{"formula": "decomposition CH3NH* → CH2NH* + H* over Si-terminated IrSi(011), indexed with b < a < c", "xc": "harmonic transition-state theory on r2SCAN+rVV10//rev-vdW-DF2", "remark": "the same calculation in rev-vdW-DF2 missed its lab check on barriers", "log10 of the forward rate constant in s⁻¹ (200 °C)": 4.5, "log10 of the forward rate constant in s⁻¹ (300 °C)": 5.7, "log10 of the forward rate constant in s⁻¹ (400 °C)": 6.7, "log10 of the backward rate constant in s⁻¹ (300 °C, per site at unit coverages)": 9.1}
{"formula": "the reaction Hacac* → acac* + H* on Co/Si-terminated CoSi(100)", "case": "Hacac: acetylacetone (enol), acac: acetylacetonate", "xc": "harmonic transition-state theory on RPBE//rev-vdW-DF2", "log10 of the forward rate constant in s⁻¹ (200 °C)": 8.2, "log10 of the forward rate constant in s⁻¹ (300 °C)": 9.1, "log10 of the forward rate constant in s⁻¹ (400 °C)": 9.8, "log10 of the backward rate constant in s⁻¹ (300 °C, per site at unit coverages)": 6.3, "log10 of the reaction probability per collision from the gas (300 °C)": -9.7}
{"formula": "the reaction Si2H6* + Cl* → SiH3SiH2* + HCl* on Sc/Si-terminated ScSi(010) (axes c < a < b)", "xc": "harmonic transition-state theory on rev-vdW-DF2", "remark": "this method missed its lab check on barriers; the program warned about an electronic state; a reactant or product has no intact minimum", "log10 of the forward rate constant in s⁻¹ (200 °C, per site at unit coverages)": -15.3, "log10 of the forward rate constant in s⁻¹ (300 °C, per site at unit coverages)": -10.3, "log10 of the forward rate constant in s⁻¹ (400 °C, per site at unit coverages)": -6.7}
{"formula": "*CH3C(CH2)N → *CH2C(CH2)N + *H on theta-CuAl2(001) (Al-terminated)", "xc": "harmonic transition-state theory on rev-vdW-DF2", "remark": "this method missed its lab check on barriers; the surface itself rearranges", "log10 of the forward rate constant in s⁻¹ (200 °C)": 2.2, "log10 of the forward rate constant in s⁻¹ (300 °C)": 4.0, "log10 of the forward rate constant in s⁻¹ (400 °C)": 5.3, "log10 of the backward rate constant in s⁻¹ (300 °C, per site at unit coverages)": 2.5}
{"formula": "reaction Zn(C2H5)* + H* → Zn* + C2H6* on Ru(0001) precovered with 11.8 O per nm²", "case": "1.02 nm² surface supercell", "xc": "harmonic transition-state theory on r2SCAN+rVV10//rev-vdW-DF2", "remark": "the same calculation in rev-vdW-DF2 missed its lab check on clean surfaces' barriers; the barrier may be too low, as DFT didn't follow the whole path; DFT didn't follow the whole path", "log10 of the forward rate constant in s⁻¹ (200 °C, per site at unit coverages)": -2.5, "log10 of the forward rate constant in s⁻¹ (300 °C, per site at unit coverages)": 0.2, "log10 of the forward rate constant in s⁻¹ (400 °C, per site at unit coverages)": 2.0, "log10 of the backward rate constant in s⁻¹ (300 °C, per site at unit coverages)": 3.4}
{"formula": "reaction cyclo[CH(SiH2)CHCHCHCH]* → cyclo[CH(SiH)CHCHCHCH]* + H* on Si-terminated hexagonal MoSi2(10-11)", "xc": "harmonic transition-state theory on optB88-vdW//rev-vdW-DF2", "remark": "the same calculation in rev-vdW-DF2 missed its lab check on barriers", "log10 of the forward rate constant in s⁻¹ (200 °C)": 12.9, "log10 of the forward rate constant in s⁻¹ (300 °C)": 13.0, "log10 of the forward rate constant in s⁻¹ (400 °C)": 13.1, "log10 of the backward rate constant in s⁻¹ (300 °C, per site at unit coverages)": 7.8}
{"formula": "Ta(NH)Cl4(ads) → TaNCl4(ads) + H(ads) on ε-TaN(10-11) (N termination)", "xc": "harmonic transition-state theory on optB88-vdW//rev-vdW-DF2", "remark": "the same calculation in rev-vdW-DF2 missed its lab check on barriers; a bond is so stretched that an adsorbate may be little more than its pieces; the barrier may be far too high, as the path may not begin at the reactant's lowest pose", "log10 of the forward rate constant in s⁻¹ (200 °C)": -8.1, "log10 of the forward rate constant in s⁻¹ (300 °C)": -4.5, "log10 of the forward rate constant in s⁻¹ (400 °C)": -2.0}
{"formula": "reaction Rh(acac)(cod)* → Rh(cyclo[CH2CH2CHCHCH2CHCHCH])(acac)* + H* on Rh(211)", "case": "acac: acetylacetonate, cod: 1,5-cyclooctadiene", "xc": "harmonic transition-state theory on RPBE//rev-vdW-DF2", "log10 of the forward rate constant in s⁻¹ (200 °C)": 1.9, "log10 of the forward rate constant in s⁻¹ (300 °C)": 3.9, "log10 of the forward rate constant in s⁻¹ (400 °C)": 5.3, "log10 of the backward rate constant in s⁻¹ (300 °C, per site at unit coverages)": -8.3, "log10 of the reaction probability per collision from the gas (300 °C)": -16.4}
{"formula": "reaction Ti(CH3CH(CH3)O)4(NH2)* → Ti(CH3CH(CH3)O)3(NH2)* + CH3CH(CH3)O* on N/Ti-terminated TiN(100)", "xc": "harmonic transition-state theory on RPBE//rev-vdW-DF2", "log10 of the forward rate constant in s⁻¹ (200 °C)": 2.7, "log10 of the forward rate constant in s⁻¹ (300 °C)": 4.6, "log10 of the forward rate constant in s⁻¹ (400 °C)": 5.9, "log10 of the backward rate constant in s⁻¹ (300 °C, per site at unit coverages)": 1.7}
{"formula": "dissociation of adsorbed SiCl2I2 into adsorbed SiCl2I and adsorbed I on the Ru/Si-terminated (110) surface of CsCl-type RuSi", "xc": "harmonic transition-state theory on optB88-vdW//rev-vdW-DF2", "remark": "the same calculation in rev-vdW-DF2 missed its lab check on barriers; it probably has a faster way to split", "log10 of the forward rate constant in s⁻¹ (200 °C)": 12.2, "log10 of the forward rate constant in s⁻¹ (300 °C)": 12.4, "log10 of the forward rate constant in s⁻¹ (400 °C)": 12.5, "log10 of the backward rate constant in s⁻¹ (300 °C, per site at unit coverages)": -3.0, "log10 of the reaction probability per collision from the gas (300 °C)": 0.0}
{"formula": "chlorine transfer from adsorbed bis(cyclopentadienyl)scandium chloride to adsorbed AlH(CH3)2 giving surface-bound ScCp2 and AlH(CH3)2Cl on Al3Sc(111) terminated by aluminum and scandium", "xc": "harmonic transition-state theory on r2SCAN+rVV10//rev-vdW-DF2", "remark": "the same calculation in rev-vdW-DF2 missed its lab check on barriers; the path may rise further; only an estimate, as no saddle converged; further bonds break past the saddle", "log10 of the forward rate constant in s⁻¹ (200 °C, per site at unit coverages)": 5.1, "log10 of the forward rate constant in s⁻¹ (300 °C, per site at unit coverages)": 6.5, "log10 of the forward rate constant in s⁻¹ (400 °C, per site at unit coverages)": 7.4, "log10 of the backward rate constant in s⁻¹ (300 °C, per site at unit coverages)": 7.8}
{"formula": "the reaction Pt(PF3)4* → Pt(PF3)3* + PF3* on Si-terminated PtSi(011) (axes b < a < c)", "xc": "harmonic transition-state theory on optB88-vdW//rev-vdW-DF2", "remark": "the same calculation in rev-vdW-DF2 missed its lab check on barriers; DFT didn't follow the whole path", "log10 of the forward rate constant in s⁻¹ (200 °C)": 7.9, "log10 of the forward rate constant in s⁻¹ (300 °C)": 8.7, "log10 of the forward rate constant in s⁻¹ (400 °C)": 9.3, "log10 of the backward rate constant in s⁻¹ (300 °C, per site at unit coverages)": 2.3, "log10 of the reaction probability per collision from the gas (300 °C)": -2.6}
{"formula": "reaction MoO(PhEt)* → Mo(PhEt)* + O* on Mo(110)", "case": "PhEt: ethylbenzene", "xc": "harmonic transition-state theory on optB88-vdW//rev-vdW-DF2", "remark": "the same calculation in rev-vdW-DF2 missed its lab check on barriers; the saddle has no imaginary mode on a rigid slab", "log10 of the forward rate constant in s⁻¹ (200 °C)": 4.7, "log10 of the forward rate constant in s⁻¹ (300 °C)": 6.2, "log10 of the forward rate constant in s⁻¹ (400 °C)": 7.2, "log10 of the backward rate constant in s⁻¹ (300 °C, per site at unit coverages)": 4.6}
{"formula": "cyclo[CCHCHCHCHCH]* + * → cyclo[CCHCHCCHCH]* + H* over W(110)", "xc": "harmonic transition-state theory on optB88-vdW//rev-vdW-DF2", "remark": "the same calculation in rev-vdW-DF2 missed its lab check on barriers", "log10 of the forward rate constant in s⁻¹ (200 °C)": 3.1, "log10 of the forward rate constant in s⁻¹ (300 °C)": 4.8, "log10 of the forward rate constant in s⁻¹ (400 °C)": 6.0, "log10 of the backward rate constant in s⁻¹ (300 °C, per site at unit coverages)": 4.1}
{"formula": "decomposition of adsorbed CH3C to adsorbed CH3 and adsorbed atomic carbon on Al-terminated Al3Ti(110)", "xc": "harmonic transition-state theory on RPBE//rev-vdW-DF2", "log10 of the forward rate constant in s⁻¹ (200 °C)": -5.8, "log10 of the forward rate constant in s⁻¹ (300 °C)": -2.5, "log10 of the forward rate constant in s⁻¹ (400 °C)": -0.1}
{"formula": "reaction AlH2(dmap)* → AlH2* + dmap* on Cu(111)", "case": "dmap: 1-dimethylamino-2-propoxide", "xc": "harmonic transition-state theory on rev-vdW-DF2", "remark": "this method missed its lab check on barriers; only an estimate, as no saddle converged; further bonds break past the saddle", "log10 of the forward rate constant in s⁻¹ (200 °C)": -7.9, "log10 of the forward rate constant in s⁻¹ (300 °C)": -4.3, "log10 of the forward rate constant in s⁻¹ (400 °C)": -1.8, "log10 of the backward rate constant in s⁻¹ (300 °C, per site at unit coverages)": 6.9, "log10 of the reaction probability per collision from the gas (300 °C)": -8.0}
{"formula": "the reaction chain-C6* → 2 CCC* on Al/Rh-terminated RhAl(110)", "case": "chain-C6: a chain of bare carbon atoms", "xc": "harmonic transition-state theory on optB88-vdW//rev-vdW-DF2", "remark": "the same calculation in rev-vdW-DF2 missed its lab check on barriers; a much lower path may exist", "log10 of the forward rate constant in s⁻¹ (200 °C)": -11.8, "log10 of the forward rate constant in s⁻¹ (300 °C)": -7.7, "log10 of the forward rate constant in s⁻¹ (400 °C)": -4.8, "log10 of the backward rate constant in s⁻¹ (300 °C, per site at unit coverages)": 7.9}
{"formula": "CH2CHCHC* decomposition to CHCHCHC* + H* on the Si termination of C49-TiSi2(021) in the a < c < b cell setting", "xc": "harmonic transition-state theory on rev-vdW-DF2", "remark": "this method missed its lab check on barriers", "log10 of the forward rate constant in s⁻¹ (200 °C)": 5.2, "log10 of the forward rate constant in s⁻¹ (300 °C)": 6.6, "log10 of the forward rate constant in s⁻¹ (400 °C)": 7.6, "log10 of the backward rate constant in s⁻¹ (300 °C, per site at unit coverages)": 6.1}
{"formula": "Ni(111)-mediated conversion of the BOC(CH3)(CHC(CH3)(O)) adsorbate to acetylacetonate and B adspecies", "case": "acac: acetylacetonate", "xc": "harmonic transition-state theory on optB88-vdW//rev-vdW-DF2", "remark": "the same calculation in rev-vdW-DF2 missed its lab check on barriers", "log10 of the forward rate constant in s⁻¹ (200 °C)": -5.1, "log10 of the forward rate constant in s⁻¹ (300 °C)": -1.8, "log10 of the forward rate constant in s⁻¹ (400 °C)": 0.4, "log10 of the backward rate constant in s⁻¹ (300 °C, per site at unit coverages)": 7.8}
{"formula": "loss of one I atom from adsorbed AlFI2 to the Al/Ir-terminated IrAl(110) surface, leaving AlFI* and I*", "xc": "harmonic transition-state theory on r2SCAN+rVV10//rev-vdW-DF2", "remark": "the same calculation in rev-vdW-DF2 missed its lab check on barriers", "log10 of the forward rate constant in s⁻¹ (200 °C)": 12.3, "log10 of the forward rate constant in s⁻¹ (300 °C)": 12.3, "log10 of the forward rate constant in s⁻¹ (400 °C)": 12.4, "log10 of the backward rate constant in s⁻¹ (300 °C, per site at unit coverages)": 11.7, "log10 of the reaction probability per collision from the gas (300 °C)": 0.0}
{"formula": "elementary step CH3CH2CH3* + * → CH3CHCH3* + H* on NiSi2(111) with Si termination", "xc": "harmonic transition-state theory on r2SCAN+rVV10//rev-vdW-DF2", "remark": "the same calculation in rev-vdW-DF2 missed its lab check on barriers", "log10 of the forward rate constant in s⁻¹ (200 °C)": -1.8, "log10 of the forward rate constant in s⁻¹ (300 °C)": 0.6, "log10 of the forward rate constant in s⁻¹ (400 °C)": 2.3, "log10 of the backward rate constant in s⁻¹ (300 °C, per site at unit coverages)": -3.9, "log10 of the reaction probability per collision from the gas (300 °C)": -12.3}
{"formula": "Al(CH3)BrCl* → Al(CH3)Cl* + Br* step on the Al-terminated γ-TiAl(110) slab", "xc": "harmonic transition-state theory on rev-vdW-DF2", "remark": "this method missed its lab check on barriers", "log10 of the forward rate constant in s⁻¹ (200 °C)": 11.2, "log10 of the forward rate constant in s⁻¹ (300 °C)": 11.4, "log10 of the forward rate constant in s⁻¹ (400 °C)": 11.6, "log10 of the backward rate constant in s⁻¹ (300 °C, per site at unit coverages)": 12.0, "log10 of the reaction probability per collision from the gas (300 °C)": 0.0}
{"formula": "elementary step CH3CH2CH3* + * → CH3CH2CH2* + H* on CoSi2(111) with Si termination", "xc": "harmonic transition-state theory on r2SCAN+rVV10//rev-vdW-DF2", "remark": "the same calculation in rev-vdW-DF2 missed its lab check on barriers", "log10 of the forward rate constant in s⁻¹ (200 °C)": 1.4, "log10 of the forward rate constant in s⁻¹ (300 °C)": 3.2, "log10 of the forward rate constant in s⁻¹ (400 °C)": 4.5, "log10 of the backward rate constant in s⁻¹ (300 °C, per site at unit coverages)": 0.6, "log10 of the reaction probability per collision from the gas (300 °C)": -9.5}
{"formula": "SiF2N(CH3)2* -> SiFN(CH3)2* + F* on δ-Ni2Si(100) with Ni termination, in the b < a < c setting", "xc": "harmonic transition-state theory on RPBE//rev-vdW-DF2", "log10 of the forward rate constant in s⁻¹ (200 °C)": -0.1, "log10 of the forward rate constant in s⁻¹ (300 °C)": 2.1, "log10 of the forward rate constant in s⁻¹ (400 °C)": 3.6, "log10 of the backward rate constant in s⁻¹ (300 °C, per site at unit coverages)": 8.3}
{"formula": "SiCl3F(ads) → SiCl3(ads) + F(ads) on Si-terminated RhSi(011) (MnP type, axes b < a < c)", "xc": "harmonic transition-state theory on rev-vdW-DF2", "remark": "this method missed its lab check on barriers; further bonds break past the saddle", "log10 of the forward rate constant in s⁻¹ (200 °C)": 3.1, "log10 of the forward rate constant in s⁻¹ (300 °C)": 4.7, "log10 of the forward rate constant in s⁻¹ (400 °C)": 5.8, "log10 of the backward rate constant in s⁻¹ (300 °C, per site at unit coverages)": -5.1, "log10 of the reaction probability per collision from the gas (300 °C)": -8.1}
{"formula": "cyclo[CH2CH2CH2CH2CH2CH2]* → cyclo[CH2CH2CH2CH2CH2CH]* + H* on Si-terminated tetragonal WSi2(112)", "xc": "harmonic transition-state theory on r2SCAN+rVV10//rev-vdW-DF2", "remark": "the same calculation in rev-vdW-DF2 missed its lab check on barriers", "log10 of the forward rate constant in s⁻¹ (200 °C)": 0.0, "log10 of the forward rate constant in s⁻¹ (300 °C)": 2.1, "log10 of the forward rate constant in s⁻¹ (400 °C)": 3.6, "log10 of the backward rate constant in s⁻¹ (300 °C, per site at unit coverages)": -6.4, "log10 of the reaction probability per collision from the gas (300 °C)": -9.3}
{"formula": "POF3(a) → PF3(a) + O(a) on the Ir(111) facet", "xc": "harmonic transition-state theory on RPBE//rev-vdW-DF2", "remark": "the reactant is unbound in this method, so this means little", "log10 of the forward rate constant in s⁻¹ (200 °C)": 12.8, "log10 of the forward rate constant in s⁻¹ (300 °C)": 12.8, "log10 of the forward rate constant in s⁻¹ (400 °C)": 12.9}
{"formula": "the reaction SiHN(CH3)2* → SiN(CH3)2* + H* on Si-terminated TaSi2(10-12)", "xc": "harmonic transition-state theory on RPBE//rev-vdW-DF2", "log10 of the forward rate constant in s⁻¹ (200 °C)": 13.0, "log10 of the forward rate constant in s⁻¹ (300 °C)": 13.1, "log10 of the forward rate constant in s⁻¹ (400 °C)": 13.1, "log10 of the backward rate constant in s⁻¹ (300 °C, per site at unit coverages)": 9.0}
{"formula": "the reaction MoOCl4* + H* → MoOCl3* + HCl* on Si-terminated Mo5Si3(110)", "xc": "harmonic transition-state theory on optB88-vdW//rev-vdW-DF2", "remark": "the same calculation in rev-vdW-DF2 missed its lab check on barriers", "log10 of the forward rate constant in s⁻¹ (200 °C, per site at unit coverages)": -7.7, "log10 of the forward rate constant in s⁻¹ (300 °C, per site at unit coverages)": -3.9, "log10 of the forward rate constant in s⁻¹ (400 °C, per site at unit coverages)": -1.2}
{"formula": "splitting of surface-bound MoO(NH3) into surface-bound MoO(NH2) and one hydrogen adatom on the (001) face of beta-Mo2N terminated by molybdenum and nitrogen", "xc": "harmonic transition-state theory on rev-vdW-DF2", "remark": "this method missed its lab check on barriers", "log10 of the forward rate constant in s⁻¹ (200 °C)": 9.5, "log10 of the forward rate constant in s⁻¹ (300 °C)": 10.0, "log10 of the forward rate constant in s⁻¹ (400 °C)": 10.4, "log10 of the backward rate constant in s⁻¹ (300 °C, per site at unit coverages)": -1.7}